Computed values

| Compound | Space group | System | Method | Remark | Result |
|---|---|---|---|---|---|
| SiH4 | #217 | - | rVV10 | - | elastic stiffness constant C11 5.65 GPa; elastic stiffness constant C12 5.38 GPa; elastic stiffness constant C44 6.46 GPa |
| MgGeO2 | I4mm | - | r2SCAN+D3(BJ) | doubtful: the cell is unstable against strain in DFT | elastic stiffness constant C11 112.6 GPa; elastic stiffness constant C12 139.2 GPa; elastic stiffness constant C13 45.01 GPa; elastic stiffness constant C33 118.3 GPa; elastic stiffness constant C44 23.96 GPa |
| ZnCsAs3O6 | #146 | - | MACE-MPA-0 (machine-learned potential) | - | elastic stiffness constant C11 5.36 GPa; elastic stiffness constant C12 7.90 GPa; elastic stiffness constant C13 3.34 GPa; elastic stiffness constant C33 73.71 GPa; elastic stiffness constant C44 3.90 GPa |
| Lu2AsO2 | #139 | - | SevenNet-0 (machine-learned potential) | - | elastic stiffness constant C11 106.4 GPa; elastic stiffness constant C12 69.84 GPa; elastic stiffness constant C13 11.74 GPa; elastic stiffness constant C33 71.59 GPa; elastic stiffness constant C44 0.03 GPa |
| HfCsSb | #129 | - | SevenNet-l3i5 (machine-learned potential) | - | elastic stiffness constant C11 23.01 GPa; elastic stiffness constant C12 14.47 GPa; elastic stiffness constant C13 -0.56 GPa; elastic stiffness constant C33 -0.94 GPa; elastic stiffness constant C44 -0.14 GPa |
| Pb2Al6Mn | #189 | - | HSE06 hybrid DFT | doubtful | elastic stiffness constant C11 52.81 GPa; elastic stiffness constant C12 64.47 GPa; elastic stiffness constant C13 18.37 GPa; elastic stiffness constant C33 93.82 GPa; elastic stiffness constant C44 22.55 GPa |
| CuMo2Al3 | #123 | lattice parameters set to Ti3Mo2Cu values | HISS | doubtful | elastic stiffness constant C11 181.5 GPa; elastic stiffness constant C12 73.47 GPa; elastic stiffness constant C13 90.25 GPa |
| AgAuO2 | #166 | - | DFT-LDA | doubtful: the cell is unstable against strain in DFT | elastic stiffness constant C11 149.8 GPa; elastic stiffness constant C12 147.6 GPa; elastic stiffness constant C13 130.6 GPa; elastic stiffness constant C33 260.2 GPa; elastic stiffness constant C44 5.87 GPa |
| SnGe3C10 | R3m | - | PET-MAD-S 1.6 (machine-learned potential) | - | elastic stiffness constant C11 447.3 GPa; elastic stiffness constant C12 112.2 GPa; elastic stiffness constant C13 21.17 GPa; elastic stiffness constant C33 252.4 GPa; elastic stiffness constant C44 -23.21 GPa |
| Zn2Ag5Al | #139 | - | PET-OMAD-S (machine-learned potential) | - | elastic stiffness constant C11 107.0 GPa; elastic stiffness constant C12 108.5 GPa; elastic stiffness constant C13 105.9 GPa; elastic stiffness constant C33 112.7 GPa; elastic stiffness constant C44 64.16 GPa |
| In2Sb7 | #162 | - | MACE-MPA-0 (machine-learned potential) | - | elastic stiffness constant C11 21.80 GPa; elastic stiffness constant C12 16.26 GPa; elastic stiffness constant C13 12.36 GPa; elastic stiffness constant C33 54.81 GPa; elastic stiffness constant C44 2.84 GPa |
| RhCaAs | #131 | - | SevenNet-l3i5 (machine-learned potential) | - | elastic stiffness constant C11 227.4 GPa; elastic stiffness constant C12 13.48 GPa; elastic stiffness constant C13 25.35 GPa; elastic stiffness constant C33 32.56 GPa; elastic stiffness constant C44 -11.25 GPa |
| Ag | #229 | - | SevenNet-l3i5 (machine-learned potential) | - | elastic stiffness constant C11 78.26 GPa; elastic stiffness constant C12 89.57 GPa; elastic stiffness constant C44 43.86 GPa |
| Mo3Hg | Pm-3n | - | PET-OMat-S (machine-learned potential) | - | elastic stiffness constant C11 291.5 GPa; elastic stiffness constant C12 166.6 GPa; elastic stiffness constant C44 -5.61 GPa |
| VTlF6 | #148 | - | DFT (PBEsol) | - | elastic stiffness constant C11 5.60 GPa; elastic stiffness constant C12 1.17 GPa; elastic stiffness constant C13 1.18 GPa; elastic stiffness constant C33 8.59 GPa; elastic stiffness constant C44 3.80 GPa |
| MgHfO3 | P4mm | - | SevenNet-0 (machine-learned potential) | doubtful: the cell is unstable against strain in DFT | elastic stiffness constant C11 208.2 GPa; elastic stiffness constant C12 27.76 GPa; elastic stiffness constant C13 87.80 GPa; elastic stiffness constant C33 103.2 GPa; elastic stiffness constant C44 -183.3 GPa |